{"formula": "hydroxylated β-Ga2O3(010), with 5.8 terminal OH and 5.8 bridging OH per nm²", "case": "reaction O-H* + Ga(tBu)3 → O-Ga(tBu)2* + isobutane (first ligand exchange), 1.37 nm² cell", "xc": "ωB97M-V//r²SCAN+rVV10", "remark": "r2SCAN+rVV10 missed its lab check on barriers; a lower path may exist", "activation barrier (from the adsorbed state) [eV]": 1.15, "transition-state energy (relative to the separated reactants) [eV]": -0.11, "reverse barrier (from the adsorbed products) [eV]": 2.44, "overall barrier (largest rise from any state to a later one, desorption included) [eV]": 1.15}
{"formula": "bulk AlSb (F-43m) in which O substitutes for 6.25% of the Sb (N_O = 1.1×10²¹ cm⁻³)", "case": "periodic array of neutral dopants, at the undoped r2SCAN+rVV10 lattice, site symmetry 3m, no spin-orbit coupling", "xc": "LAK on r²SCAN geometries", "remark": "not checked against measurements", "calculated band gap of the undoped host [eV]": 1.645}
{"formula": "interstitial hydrogen in amorphous indium magnesium zinc oxide (In:Mg:Zn = 3:1:2)", "case": "mean over sites", "xc": "HISS", "remark": "a learned potential made the glass; not checked against measurements", "lowest single-hop barrier (charge +1, the proton moves to another O) [eV]": 0.56}
{"formula": "theta-Al2O3", "case": "F(O)-Hf(Al) complex, in its lowest form at each charge", "xc": "HSE06", "remark": "not checked against measurements", "relaxation volume (charge 0) [Å³]": 13.5, "slope of the formation energy with tensile biaxial strain in the (001) plane (charge 0) [meV/%]": -285, "slope of the formation energy with tensile strain under uniaxial stress along [100] (charge 0) [meV/%]": -100}
{"formula": "the aqueous oxidation of the Cd-S bond of Cd(OH)(H2O)2-SH (a cluster model of CdS) by H2O2", "case": "3 further explicit waters, etchant at 1 mol/L, multistep oxidation", "xc": "LC-ωPBE-D3(BJ)/SMD//B3LYP-D4", "remark": "this method missed its lab check; includes the metal's uptake of water; the metal may hold too few waters", "Gibbs energy of the reactant complex relative to the separated reactants (25 °C) [kJ/mol]": -1.0, "Gibbs energy of the first transition state relative to the separated reactants (Cd-O forms and Cd-O breaks, 25 °C) [kJ/mol]": 22.6, "Gibbs energy of the intermediate relative to the separated reactants (with the bond whole and a new group other than water on the metal, 25 °C) [kJ/mol]": 2.3, "Gibbs energy of the second transition state relative to the separated reactants (S-O forms, Cd-S breaks, O-O breaks and H transfer, 25 °C) [kJ/mol]": 149.3, "Gibbs energy of the product complex relative to the separated reactants (25 °C) [kJ/mol]": -148.1}
{"formula": "compacted SiO2 glass", "case": "reaction Si-O + NH3 → Si-NH2 + H-O of one molecule with one Si-O bond, at one 1.64 Å bond picked for a low transition state, with the attacked Si bonded to 4 O, and the leaving O to 2 Si at an angle of 122° to the bond, at the transition state", "xc": "r²SCAN+rVV10", "remark": "the glass is a bond-switching model", "imaginary wavenumber with the rest of the glass held still [cm-1]": 481, "distance from the attacked Si to the leaving O [Å]": 2.37, "distance from the attacked Si to the molecule's N [Å]": 1.83, "distance from the molecule's N to the transferred H [Å]": 1.16, "distance from the leaving O to the transferred H [Å]": 1.32}
{"formula": "N on C's site with added H near the interface of nitrided SiO2 on the polar faces of 4H-SiC", "case": "6.4 Å into the 4H-SiC from interface 1, the Si face, (0001), of 4H-SiC against nitrided SiO2", "xc": "r²SCAN", "remark": "one site in one model; not checked against measurements", "binding energy (positive if bound) relative to interstitial H 4.9 Å into the 4H-SiC (Fermi level at mid-gap of 4H-SiC) [eV]": 0.66, "binding energy (positive if bound) relative to interstitial H 4.9 Å into the 4H-SiC (Fermi level at the CBM of 4H-SiC) [eV]": 0.83}
{"formula": "bixbyite Y2O3", "case": "N(O)-Si(Y) complex, charge -1, spin 1/2, on the Y site with 6 O at a mean 2.28 Å, about C1 symmetry, nucleus: Y with 6 O at 2.19 to 2.62 Å, with the most spin", "xc": "r²SCAN on HSE06 geometries", "remark": "hardly checked against measurements for such a metal; this charge is never the stable one; the orbital term is left out, and may be large; the isotropic part lacks core polarization", "isotropic ⁸⁹Y hyperfine coupling a [MHz]": -79.6, "axial ⁸⁹Y hyperfine coupling b (A∥ = a + 2b) [MHz]": -4.55}
{"formula": "gaseous Mo(NtBu)(OH)", "case": "name: (tert-butylimido)(hydroxo)molybdenum", "xc": "G0W0@ωB97X-D3(BJ)//ωB97X-D3(BJ)", "remark": "not checked against measurements", "binding energy of occupied level 19 (counted from the highest, with levels of like energy grouped) [eV]": 26.6, "binding energy of occupied level 20 (counted from the highest, with levels of like energy grouped) [eV]": 29.6}
{"formula": "a shorted capacitor of polar (Pca21) ZrO2 (111) between Ru(0001) electrodes", "case": "6 cation planes thick, hcp Ru strained to fit the film, abrupt single-domain model, polarization counted from cubic fluorite, with 1/2 O added for each outermost cation at its top interface, polarized toward the top interface", "xc": "RPBE on r²SCAN+rVV10 geometries", "remark": "not checked against measurements", "shift of the top interface's electron barrier from the stoichiometric interface's [eV]": 0.33}
{"formula": "amorphous In-Zn mixed oxide with a molar In-to-Zn ratio of 1:2", "case": "O atom (bonded to 1 In and 3 Zn; 3.26 Å from the defect) at interstitial H (charge -1; as H on metal; nearest metals Zn at 1.6 Å, In at 1.8 Å, Zn at 2.4 Å, Zn at 2.9 Å and Zn at 3.1 Å)", "xc": "HSE06 on r²SCAN geometries", "remark": "such values missed their lab check; a learned potential made the glass; usually not the lowest form at this charge", "quadrupole coupling C_Q of ¹⁷O [MHz]": -3.01}
{"formula": "hexagonal La2O3", "sg": "P-3m1", "case": "Al on La's site next to Y on La's site, charge +1, spin 1/2, about C1 symmetry, nucleus: La with 7 O at 2.37 to 2.87 Å, 2.58 Å from the atom with the most spin", "xc": "PBEsol on HSE06 geometries", "remark": "a lower, rearranged state exists; the isotropic part lacks core polarization", "isotropic ¹³⁹La hyperfine coupling a [MHz]": -14.1, "axial ¹³⁹La hyperfine coupling b (A∥ = a + 2b) [MHz]": -1.12}
{"formula": "the aqueous cleavage of the W-O bond of WO2(OH)-OWO2OH (a cluster model of WO3) by OH⁻", "case": "6 further explicit waters, etchant at 1 mol/L, hydrolysis", "xc": "LC-ωPBE-D3(BJ)/SMD//B3LYP-D4", "remark": "this method missed its lab check; the metal has fewer neighbors than in many solids, so may react far more easily than its film; the metal may hold too few waters; ωB97M-V's barriers on metals are below measured ones; forms with a further bridge, which can be much lower, were left out", "Gibbs energy barrier at 25 °C (largest rise from the reactants or any minimum reached first) [kJ/mol]": 39.0, "log10 of the Eyring rate per bond in s⁻¹ (25 °C, 1 mol/L of etchant)": 6.0}
{"formula": "amorphous As2Se3", "case": "reaction Se-Se + HF → Se-F + H-Se of one molecule with one Se-Se bond, at one 2.35 Å bond picked for a low transition state, with the attacked Se bonded to 1 Se and 1 As, and the leaving Se to 1 Se and 1 As at an angle of 92° to the bond", "xc": "PBE0-D3(BJ) on r²SCAN+rVV10 geometries", "remark": "the same calculation in r2SCAN+rVV10 missed its lab check on reaction energies; a learned potential made the glass; the attacked bond doesn't fully break", "reaction energy (from the free gas and the empty glass, negative if favourable) [eV]": 1.27}
{"formula": "2H-AlN", "case": "Ga(Al)-Zn(Al) complex, charge +1, spin 1, about Cs symmetry, nucleus: N with 2 Al at 1.90 Å, 1 Ga at 1.98 Å and 1 Zn at 2.11 Å, 3.25 Å from the atom with the most spin", "xc": "PBEsol on HSE06 geometries", "isotropic ¹⁴N hyperfine coupling a [MHz]": 5.33, "axial ¹⁴N hyperfine coupling b (A∥ = a + 2b) [MHz]": 8.44, "quadrupole coupling eQVzz/h of ¹⁴N [MHz]": 3.11, "net spin on the atom (in its Voronoi cell) [electrons]": 0.400}
{"formula": "amorphous Ga-Zn mixed oxide with a molar Ga-to-Zn ratio of 1:2", "case": "O atom (bonded to 1 Ga and 2 Zn; 2.87 Å from the defect) at an O vacancy holding two H (charge 0; as two H on metals; the missing O was bonded to 2 Ga and 1 Zn; nearest metals Zn at 1.7 Å, Ga at 2.3 Å, Ga at 2.3 Å, Zn at 3.4 Å and Ga at 3.4 Å)", "xc": "LAK on r²SCAN geometries", "remark": "such values missed their lab check; a learned potential made the glass", "quadrupole coupling C_Q of ¹⁷O [MHz]": 5.06}
{"formula": "hydrogen-passivated Si(100)-2×1 surface with one H bonded to each dimer Si atom", "case": "reaction Si-H* + BEt3 → Si-BEt2* + C2H6 (ligand exchange on a hydrogen-ended surface), 1.18 nm² cell", "xc": "r²SCAN+rVV10", "length of the new B-Si bond in the product [Å]": 2.03}
{"formula": "Co", "sg": "P63/mmc, hexagonal", "case": "S diffusing interstitially, ferromagnetic, in the fastest direction, within the (001) plane", "xc": "r²SCAN + harmonic transition-state theory on rescaled RPBE geometries and vibrations", "remark": "not checked against measurements; this functional tends to overestimate metals' moments; most of the impurity would be trapped at vacancies, so a measured diffusivity would be lower", "log10 of the diffusivity in m²/s (100 °C)": -12.5, "log10 of the diffusivity in m²/s (400 °C)": -9.7, "log10 of the diffusivity in m²/s (800 °C)": -8.4, "activation energy of diffusion (Arrhenius slope at 400 °C) [eV]": 0.46, "log10 of the diffusion prefactor D0 in m²/s (400 °C)": -6.3}
{"formula": "the reaction Si2H6* → 2 SiH3* on Ni/Si-terminated NiSi(111) precovered with 1.9 dmap per nm²", "case": "1.54 nm² cell, dmap: 1-dimethylamino-2-propoxide", "xc": "optB88-vdW//rev-vdW-DF2", "remark": "the same calculation in rev-vdW-DF2 missed its lab check on clean surfaces' barriers; the layer has a lower arrangement that the search missed; the clean surface's cell may differ in width", "energy of the transition state less that on the clean surface, both relative to the gas [eV]": -0.13}
{"formula": "amorphous phase of In-Ga-Zn-O with 4:1:1 cation stoichiometry", "case": "Ga atom (bonded to 4 O; 3.67 Å from the defect) at interstitial H (charge -1; as a hydroxyl; nearest metals In at 2.5 Å, In at 2.5 Å, Zn at 2.5 Å, In at 2.8 Å and In at 3.0 Å)", "xc": "LAK on r²SCAN geometries", "remark": "such values missed their lab check; a learned potential made the glass; metals trap two of the electrons, and in HSE06 such forms are almost never as stable as charge +1; includes a lasting rearrangement of the glass", "quadrupole coupling C_Q of ⁷¹Ga [MHz]": 20.9}
{"formula": "bare Cu(100)", "case": "surface Cu atom (bonded to 8 Cu, and to Si of the adsorbate; level with the adsorbate-free surface's top heavy atom; one of 2 alike) beside reacted Si2Cl6 (split into Cl5Si2 (on Cu) and Cl (on Cu)), coverage 0.99 per nm²", "xc": "PBEsol ΔSCF on r²SCAN+rVV10 geometries", "remark": "its lab check passed, but had no case like this; other products may be lower", "core-level Cu 2p3/2 binding energy (from the Fermi level, calibrated to one measured line) [eV]": 932.86, "core-level Cu 2p3/2 binding-energy shift (relative to the substrate's own line) [eV]": 0.05}
{"formula": "m-HfO2", "case": "In(Hf)-H(i) complex, net spin 1 μB at charge -1 and 0 μB at charge -2, in a metastable form at charge -1", "xc": "HISS + one-dimensional multiphonon theory with HSE06 coupling", "remark": "one charge is never the lowest (negative U); the pair isn't bound at some charges; such values missed their lab check badly, and real capture can be far faster", "direct multiphonon capture cross-section at 300 K (electron capture at charge -1) [cm²]": 3.9e-19}
{"formula": "reaction Ru(C2H5)Cp(CO)2* → Ru(C2H5)Cp(CO)* + CO* on Ru(0001) precovered with 3.1 C2H5 per nm²", "case": "1.59 nm² cell", "xc": "harmonic transition-state theory on rev-vdW-DF2", "remark": "this method missed its lab check on clean surfaces' barriers; the barrier may be too high, as the path starts above the reactants' lowest state; any barrier to entering the layer is left out; may be too fast, as any rise to the separated fragments isn't counted", "log10 of the reaction probability per collision from the gas (300 °C, if the layer doesn't block it)": 0.0}
{"formula": "surface reaction N2H4(ads) → 2 NH2(ads) on Ir(111) with 1.9 EtCp per nm² coadsorbed", "case": "1.61 nm² cell", "xc": "harmonic transition-state theory on r²SCAN+rVV10//rev-vdW-DF2", "remark": "the same calculation in rev-vdW-DF2 missed its lab check on clean surfaces' barriers; any barrier to entering the layer is left out", "log10 of the reaction probability per collision from the gas (300 °C, if the layer doesn't block it)": 0.0}